First-principles data

When monoclinic Sr$_2$SbVO$_6$ (space group Pm) is calculated with PBE, the net magnetic moment μ is 0.07 μ_B/atom.
We ran LDA on a 2D sheet of CdI2-type iron(II) bromide (1 layer) and found that its net magnetic moment μ is 1.33 μ_B/atom.
When the monoclinic CuCo(100) surface (space group C2/m) (16.2 Å film) is calculated with LDA, the net magnetic moment μ is 0.76 μ_B/atom.
We ran r2SCAN on orthorhombic VHf$_3$O$_8$ (space group C222) and found that its net magnetic moment μ is 0.08 μ_B/atom.
When a (111) film of Fe (about 8 Å thick, with Ru for the outermost Fe) is calculated with PBEsol, the net magnetic moment μ is 0.61 μ_B/atom.
When tetragonal ordered CoNiAl$_{0.5}$In$_{1.5}$ (space group I4mm) is calculated with r2SCAN, the net magnetic moment μ is 0.25 μ_B/atom.
We ran r2SCAN on the (111) surface of Co (space group Fm-3m) (16.2 Å film) and found that its net magnetic moment μ is 1.81 μ_B/atom.
We ran r2SCAN on a (110) film of PdNi (about 9 Å thick ({100} on the underlying cubic axes), with Ru for the outermost Pd) and found that its net magnetic moment μ is 0.98 μ_B/atom.
We ran PBEsol on the rhombohedral ScHoSb$_2$(11-20) surface (space group R-3m) (4.2 Å film) and found that its net magnetic moment μ is 0.96 μ_B/atom.
When the monoclinic Ni$_2$CoFe$_3$(010) surface (space group C2/m) (5.4 Å film) is calculated with PBE, the net magnetic moment μ is 1.93 μ_B/atom.
When cubic VLi$_6$Br$_2$Cl$_6$ (space group Fm-3m) is calculated with PBE, the net magnetic moment μ is 0.20 μ_B/atom.
When hexagonal CoMnP (space group P-62m) is calculated with PBE, the net magnetic moment μ is 0.98 μ_B/atom. Measurements on CoMnP (Pnma) find a saturation moment per atom of 1 μB (approximate).
We ran LDA on MnNiO2 (space group P4/mmm) (remark: not the ground state) and found that its net magnetic moment μ is 1.34 μ_B/atom.
When a 2D sheet of monoclinic VAlSe$_2$S$_2$ (space group Pm) (1 layer) is calculated with LDA, the net magnetic moment μ is 0.04 μ_B/atom.
We ran PBE+D3(BJ) on a sheet of NiCrO4 (space group C2/m) (2 layers) and found that its net magnetic moment μ is 0.33 μ_B/atom.
We ran LDA on the L10-ordered GaMn(110) surface (9.4 Å film) and found that its net magnetic moment μ is 1.18 μ_B/atom.
When a thin (110)-oriented layer of FeNi (about 9 Å thick ({100} on the underlying cubic axes), with Cu for the outermost Fe) is calculated with PBEsol, the net magnetic moment μ is 1.10 μ_B/atom.
When a 2D sheet of brucite-type H$_2$NiO$_2$ (1 layer) is calculated with LDA+U, the net magnetic moment μ is 0.40 μ_B/atom.
We ran PBEsol on the rhombohedral AgCo(10-10) surface (space group R-3m) (6.2 Å film) and found that its net magnetic moment μ is 0.87 μ_B/atom.
When monoclinic VTiSe$_2$Te$_2$ (space group Pm) is calculated with LDA, the net magnetic moment μ is 0.15 μ_B/atom.
We ran HSE06 on orthorhombic Cu$_2$LiF$_5$ (space group Cmcm) and found that its net magnetic moment μ is 0.25 μ_B/atom.
We ran LDA on the (001) surface of B20 MnSi (space group P213) (8.9 Å film) and found that its net magnetic moment μ is 0.70 μ_B/atom.
We ran PBEsol on the trigonal Ru$_2$Co$_3$Ir(10-10) surface (space group P-3m1) (6.8 Å film) and found that its net magnetic moment μ is 0.83 μ_B/atom.
We ran LDA on MnNi2Al (space group Fm-3m) and found that its net magnetic moment μ is 0.98 μ_B/atom.
When orthorhombic FeCo (space group Cmmm) is calculated with LDA, the net magnetic moment μ is 2.06 μ_B/atom. As measured, FeCo (CuZn type, Pm-3m) has a saturation moment per atom of 2.35 μB (0 K, ordered state).
We ran PBE+U on hexagonal ordered Ba$_{0.5}$Sr$_{0.5}$MnO$_3$ (space group P-6m2) (remark: not the ground state) and found that its net magnetic moment μ is 0.60 μ_B/atom.
When the trigonal NiPdCo(11-20) surface (space group P3m1) (7.8 Å film) is calculated with vdW-DF2, the net magnetic moment μ is 0.94 μ_B/atom.
When a 2D sheet of manganese phosphorus trisulfide is calculated with PBEsol (remark: not the ground state), the net magnetic moment μ is 0.91 μ_B/atom.
When the orthorhombic Co$_3$Fe(110) surface (space group Pmmm) (8.0 Å film) is calculated with PBE, the net magnetic moment μ is 1.86 μ_B/atom.
We ran LDA on Fe2CoCu (space group Pmmm) and found that its net magnetic moment μ is 1.59 μ_B/atom.
When monoclinic Co$_8$Nb$_3$ (space group C2/m) is calculated with PBE, the net magnetic moment μ is 0.53 μ_B/atom.
When cubic Ni$_3$CoH$_4$ (space group Pm-3m) is calculated with PBEsol, the net magnetic moment μ is 0.12 μ_B/atom.